{"formula": "β-Si3N4(10-10) (bare starting surface) after loss of 4.5 N/nm² and uptake of 3 F per N lost", "case": "lateral cell area of 1.32 nm²", "xc": "r2SCAN+rVV10", "remark": "a rebuilt layer, which a real surface needn't reach", "mean net atomic charge (Bader) of added F with 1 Si neighbors [e]": -0.86, "mean F-Si bond length for added fluorine bonded to 1 Si [angstrom]": 1.572}
{"formula": "a rearranged form of amorphous Al2O3 with F, after adsorbing 1.8 HF per nm²", "case": "1.11 nm² cell", "xc": "r2SCAN+rVV10", "remark": "a rebuilt layer, which a real surface needn't reach; one patch of a glass that a learned potential made", "mean net Bader charge on added F coordinated to 2 Al and lying more than 0.6 Å below at least one of them [e]": -0.92, "mean length of the bonds from added F to its Al neighbours (2 bonded, one or more over 0.6 Å higher than the F) [angstrom]": 1.867}
{"formula": "copper (100) surface, bare before adsorption, with 1.0 × 10¹⁴ Br atoms/cm² adsorbed", "case": "lateral cell area of 1.01 nm²", "xc": "r2SCAN+rVV10", "mean net atomic charge (Bader) of added Br with 4 Cu neighbors [e]": -0.48, "mean Br-Cu bond length for added bromine bonded to 4 Cu [angstrom]": 2.575}
{"formula": "initially clean m-HfO2(-111) with an adsorbed HF density of 6.9 × 10¹⁴ cm⁻²", "case": "lateral cell area of 1.31 nm²", "xc": "r2SCAN+rVV10", "remark": "a rebuilt layer, which a real surface needn't reach", "mean net atomic charge (Bader) of added F with 1 Hf neighbors [e]": -0.75, "mean F-Hf bond length for added fluorine bonded to 1 Hf [angstrom]": 1.970}
{"formula": "aluminum (110) surface, bare before adsorption, with 13.3 × 10¹⁴ Br atoms/cm² adsorbed", "case": "lateral cell area of 0.90 nm²", "xc": "r2SCAN+rVV10", "remark": "a rebuilt layer, which a real surface needn't reach", "mean net atomic charge (Bader) of added Br with 1 Al neighbors [e]": -0.77, "mean Br-Al bond length for added bromine bonded to 1 Al [angstrom]": 2.253}
{"formula": "a rearranged form of bare β-Ga2O3(010), after adsorbing 0.7 HCl per nm²", "case": "1.37 nm² cell", "xc": "r2SCAN+rVV10", "remark": "a rebuilt layer, which a real surface needn't reach", "mean net atomic charge (Bader) of added H with 1 O neighbors [e]": 0.65, "mean H-O bond length for added hydrogen bonded to 1 O [angstrom]": 0.995}
{"formula": "Si(100) slab with HBr uptake of 0.8 molecules per square nanometre, built from the bare p(2×2) surface with buckled dimers", "case": "lateral cell area of 1.18 nm²", "xc": "r2SCAN+rVV10", "mean net atomic charge (Bader) of added Br with 1 Si neighbors [e]": -0.70, "mean Br-Si bond length for added bromine bonded to 1 Si [angstrom]": 2.246}
{"formula": "clean TiN(100) surface after uptake of 11.2 Br atoms/nm²", "case": "lateral cell area of 0.71 nm²", "xc": "r2SCAN+rVV10", "remark": "a rebuilt layer, which a real surface needn't reach", "mean net atomic charge (Bader) of added Br with 1 Ti neighbors [e]": -0.46, "mean Br-Ti bond length for added bromine bonded to 1 Ti [angstrom]": 2.359}
{"formula": "initially bare NiAl(110), after adsorbing 4.3 Br per nm²", "case": "0.92 nm² cell", "xc": "r2SCAN+rVV10", "mean Bader charge (added Br bonded to 1 Al and 2 Ni) [e]": -0.61, "mean Br-Ni bond length (added Br bonded to 1 Al and 2 Ni) [Å]": 2.551, "mean Br-Al bond length (added Br bonded to 1 Al and 2 Ni) [Å]": 2.510}
{"formula": "initially bare Si0.5Ge0.5(100), with buckled dimers (p(2×2)), after adsorbing 13.1 F per nm²", "case": "1.23 nm² cell", "xc": "r2SCAN+rVV10", "remark": "a rebuilt layer, which a real surface needn't reach; one random arrangement of the alloy", "mean net atomic charge (Bader) of added F with 1 Si neighbors [e]": -0.86, "mean F-Si bond length for added fluorine bonded to 1 Si [angstrom]": 1.583}
{"formula": "amorphous InGaZnO4 with 12.0 HBr nm⁻² adsorbed on the clean surface", "case": "lateral cell area of 1.16 nm²", "xc": "r2SCAN+rVV10", "remark": "a rebuilt layer, which a real surface needn't reach; one patch of a glass that a learned potential made", "mean net atomic charge (Bader) of added Br with 1 Zn neighbors [e]": -0.59, "mean Br-Zn bond length for added bromine bonded to 1 Zn [angstrom]": 2.350}
{"formula": "initially clean w-ZnO(10-10) after exchanging 4.5 O per nm² for 2 F each", "case": "lateral cell area of 1.34 nm²", "xc": "r2SCAN+rVV10", "mean net atomic charge (Bader) of added F with 3 Zn neighbors [e]": -0.78, "mean F-Zn bond length for added fluorine bonded to 3 Zn [angstrom]": 2.046}